| Formula | System | Method | Remark | Result |
|---|---|---|---|---|
| non-crystalline Ga-Zn oxide of metal composition Ga:Zn = 5:1 | O atom (neighbours Ga at 1.83 Å (which has 4 O), Ga at 1.89 Å (5 O), Ga at 1.98 Å (5 O)), quenched configuration 1, free of defects, after an energy-lowering rearrangement, broadening width 1 eV, measured ZnO peak used as the energy calibration standard | r²SCAN with a full core hole | such values missed their lab check; a learned potential made the glass | O K-edge absorption onset at a cross section of 0.25 Mb 533.05 eV; spectral centroid Ec of the oxygen K-edge absorption in the range 528 to 548 eV 538.88 eV; O K-edge XAS peak position (1st of 3 peaks) 534.8 eV; O K-edge absorption peak energy (2nd of 3 peaks) 536.9 eV; energy of the 3rd of 3 peaks in the O K-edge XAS spectrum 540.5 eV |
| amorphous In2O3 | O atom (neighbours In at 2.14 Å (which has 5 O), In at 2.15 Å (6 O), In at 2.21 Å (5 O), In at 2.38 Å (6 O); 2.42 Å from the defect) at an O vacancy (charge 0; the missing O was bonded to 4 In; nearest metals In at 2.0 Å, In at 2.2 Å, In at 2.5 Å, In at 2.5 Å and In at 3.4 Å), 1 eV broadening, energy scale calibrated to ZnO's measured peak | r²SCAN with half a core hole | such values missed their lab check; a learned potential made the glass; it may ionize in a larger cell | O K-edge absorption onset at a cross section of 0.25 Mb 530.28 eV; spectral centroid Ec of the oxygen K-edge absorption in the range 528 to 548 eV 538.15 eV; O K-edge XAS peak position (1st of 3 peaks) 533.4 eV; O K-edge absorption peak energy (2nd of 3 peaks) 535.5 eV; energy of the 3rd of 3 peaks in the O K-edge XAS spectrum 539.3 eV |
| a-InGaZnO₄ (cooling rate 3 K/ps) | O atom (of a hydroxyl; neighbours Ga at 1.88 Å (which has 4 O), In at 2.18 Å (6 O); H at 0.997 Å; 1.0 Å from the defect) at interstitial H (charge +1; as a hydroxyl; nearest metals Ga at 2.3 Å, In at 2.5 Å, In at 2.8 Å, In at 3.1 Å and Zn at 3.2 Å), broadened by 1 eV, energy scale aligned to the experimental peak of ZnO | LAK with a full core hole on r²SCAN geometries | such values missed their lab check; a learned potential made the glass | O K-edge absorption onset at a cross section of 0.25 Mb 533.41 eV; spectral centroid Ec of the oxygen K-edge absorption in the range 528 to 548 eV 539.58 eV; O K-edge XAS peak position (1st of 3 peaks) 535.0 eV; O K-edge absorption peak energy (2nd of 3 peaks) 539.0 eV; energy of the 3rd of 3 peaks in the O K-edge XAS spectrum 545.9 eV |
| non-crystalline Ga-Zn oxide of metal composition Ga:Zn = 1:2 | O atom (neighbours Ga at 1.85 Å (which has 4 O), Ga at 1.90 Å (4 O), Zn at 1.94 Å (4 O); 2.88 Å from the defect) at an O vacancy (charge +2; the missing O was bonded to 1 Ga and 3 Zn; nearest metals Zn at 2.1 Å, Ga at 2.3 Å, Zn at 2.5 Å, Zn at 2.7 Å and Zn at 2.9 Å), broadened by 1 eV, energy scale aligned to the experimental peak of ZnO | r²SCAN with a full core hole | such values missed their lab check; a learned potential made the glass; includes a lasting rearrangement of the glass | O K-edge absorption onset at a cross section of 0.25 Mb 532.67 eV; spectral centroid Ec of the oxygen K-edge absorption in the range 528 to 548 eV 538.80 eV; O K-edge XAS peak position (1st of 2 peaks) 534.5 eV; O K-edge absorption peak energy (2nd of 2 peaks) 537.6 eV |
| non-crystalline In-Ga oxide of metal composition In:Ga = 1:5 | O atom (neighbours Ga at 1.82 Å (which has 4 O), Ga at 1.89 Å (5 O), Ga at 1.97 Å (6 O)), undefected host, quenched structure no. 7, broadening width 1 eV, energies corrected to reproduce the experimental peak in ZnO | LAK with a full core hole on r²SCAN geometries | such values missed their lab check; a learned potential made the glass | O K-edge absorption onset at a cross section of 0.25 Mb 532.36 eV; spectral centroid Ec of the oxygen K-edge absorption in the range 528 to 548 eV 539.07 eV; O K-edge XAS peak position (1st of 4 peaks) 534.5 eV; O K-edge absorption peak energy (2nd of 4 peaks) 536.3 eV; energy of the 3rd of 4 peaks in the O K-edge XAS spectrum 539.6 eV; location of the 4th of 4 maxima in the O K-edge absorption cross-section 544.5 eV |
| amorphous In-Ga-Zn oxide (In:Ga:Zn = 3:2:1) | O atom (neighbours Ga at 1.88 Å (which has 4 O), In at 2.22 Å (6 O), In at 2.23 Å (6 O), In at 2.35 Å (6 O)), defect-free, quenched sample 1, 1 eV broadening, energy scale calibrated to ZnO's measured peak | r²SCAN with half a core hole | such values missed their lab check; a learned potential made the glass | O K-edge absorption onset at a cross section of 0.25 Mb 532.02 eV; spectral centroid Ec of the oxygen K-edge absorption in the range 528 to 548 eV 538.39 eV; O K-edge XAS peak position (1st of 2 peaks) 534.4 eV; O K-edge absorption peak energy (2nd of 2 peaks) 538.5 eV |
| non-crystalline In-Ga oxide of metal composition In:Ga = 1:2 | O atom (neighbours Ga at 1.84 Å (which has 4 O), In at 2.08 Å (5 O), In at 2.27 Å (5 O)), undefected host, quenched structure no. 7, broadening width 1 eV, energies corrected to reproduce the experimental peak in ZnO | LAK with a full core hole on r²SCAN geometries | such values missed their lab check; a learned potential made the glass | O K-edge absorption onset at a cross section of 0.25 Mb 531.31 eV; spectral centroid Ec of the oxygen K-edge absorption in the range 528 to 548 eV 538.44 eV; O K-edge XAS peak position (1st of 3 peaks) 533.1 eV; O K-edge absorption peak energy (2nd of 3 peaks) 537.9 eV; energy of the 3rd of 3 peaks in the O K-edge XAS spectrum 542.3 eV |
| amorphous In-Ga-Zn-O (In:Ga:Zn = 3:1:1) | O atom (neighbours In at 2.05 Å (which has 5 O), In at 2.06 Å (5 O), In at 2.28 Å (6 O)), undefected host, quenched structure no. 5, broadening width 1 eV, energies corrected to reproduce the experimental peak in ZnO | r²SCAN with a full core hole | such values missed their lab check; a learned potential made the glass | O K-edge absorption onset at a cross section of 0.25 Mb 531.10 eV; spectral centroid Ec of the oxygen K-edge absorption in the range 528 to 548 eV 538.44 eV; O K-edge XAS peak position (1st of 3 peaks) 533.2 eV; O K-edge absorption peak energy (2nd of 3 peaks) 537.8 eV; energy of the 3rd of 3 peaks in the O K-edge XAS spectrum 547.2 eV |
| amorphous Ga-Zn oxide (Ga:Zn = 2:1) | O atom (neighbours Zn at 1.88 Å (which has 4 O), Zn at 1.91 Å (4 O), Zn at 1.95 Å (5 O); 2.32 Å from the defect) at an O vacancy (charge 0; the missing O was bonded to 2 Ga and 2 Zn; nearest metals Ga at 1.4 Å, Ga at 1.6 Å, Zn at 2.1 Å, Zn at 2.6 Å and Ga at 3.4 Å), 1 eV broadening, energy scale calibrated to ZnO's measured peak | LAK with a full core hole on r²SCAN geometries | such values missed their lab check; a learned potential made the glass | O K-edge absorption onset at a cross section of 0.25 Mb 531.24 eV; spectral centroid Ec of the oxygen K-edge absorption in the range 528 to 548 eV 538.74 eV; O K-edge XAS peak position (1st of 4 peaks) 535.0 eV; O K-edge absorption peak energy (2nd of 4 peaks) 539.6 eV; energy of the 3rd of 4 peaks in the O K-edge XAS spectrum 541.9 eV; location of the 4th of 4 maxima in the O K-edge absorption cross-section 545.6 eV |
| amorphous In-Ga-Zn-O (In:Ga:Zn = 2:3:1) | O atom (neighbours Zn at 2.03 Å (which has 5 O), In at 2.11 Å (6 O), In at 2.12 Å (5 O), In at 2.34 Å (6 O)), undefected host, quenched structure no. 7, broadening width 1 eV, energies corrected to reproduce the experimental peak in ZnO | r²SCAN with half a core hole | such values missed their lab check; a learned potential made the glass | O K-edge absorption onset at a cross section of 0.25 Mb 531.50 eV; spectral centroid Ec of the oxygen K-edge absorption in the range 528 to 548 eV 538.45 eV; O K-edge XAS peak position (1st of 4 peaks) 533.2 eV; O K-edge absorption peak energy (2nd of 4 peaks) 538.2 eV; energy of the 3rd of 4 peaks in the O K-edge XAS spectrum 540.1 eV; location of the 4th of 4 maxima in the O K-edge absorption cross-section 544.6 eV |
| amorphous In-Ga-Zn-O (In:Ga:Zn = 2:1:3) | O atom (neighbours Zn at 1.92 Å (which has 4 O), Zn at 1.94 Å (4 O), Zn at 1.97 Å (5 O), Zn at 1.98 Å (4 O)), undefected host, quenched structure no. 7, broadening width 1 eV, energies corrected to reproduce the experimental peak in ZnO | LAK with a full core hole on r²SCAN geometries | such values missed their lab check; a learned potential made the glass | O K-edge absorption onset at a cross section of 0.25 Mb 531.98 eV; spectral centroid Ec of the oxygen K-edge absorption in the range 528 to 548 eV 538.96 eV; O K-edge XAS peak position (1st of 3 peaks) 534.0 eV; O K-edge absorption peak energy (2nd of 3 peaks) 537.9 eV; energy of the 3rd of 3 peaks in the O K-edge XAS spectrum 539.6 eV |
| non-crystalline In-Zn oxide of metal composition In:Zn = 2:1 | O atom (neighbours In at 2.16 Å (which has 6 O), In at 2.19 Å (6 O), In at 2.20 Å (6 O), In at 2.39 Å (5 O)), undefected host, quenched structure no. 5, broadening width 1 eV, energies corrected to reproduce the experimental peak in ZnO | r²SCAN with a full core hole | such values missed their lab check; a learned potential made the glass | O K-edge absorption onset at a cross section of 0.25 Mb 531.06 eV; spectral centroid Ec of the oxygen K-edge absorption in the range 528 to 548 eV 538.16 eV; O K-edge XAS peak position (1st of 3 peaks) 532.7 eV; O K-edge absorption peak energy (2nd of 3 peaks) 537.3 eV; energy of the 3rd of 3 peaks in the O K-edge XAS spectrum 541.9 eV |